DFT results

At the r²SCAN level, an O atom (neighbours Zn at 1.81 Å (which has 3 O), Ga at 1.84 Å (4 O), In at 2.07 Å (4 O); 2.31 Å from the defect) at an O vacancy (charge +2; the missing O was bonded to 2 In and 2 Zn; nearest metals In at 2.4 Å, Zn at 2.4 Å, Zn at 2.5 Å, In at 2.7 Å and Ga at 3.4 Å) in low-density amorphous InGaZnO<sub>4</sub> (5.24 g/cm³) (remark: such values missed their lab check; a learned potential made the glass) shows a ¹⁷O NMR quadrupolar coupling parameter C_Q of 6.19 MHz and a quadrupole asymmetry parameter η of 0.13.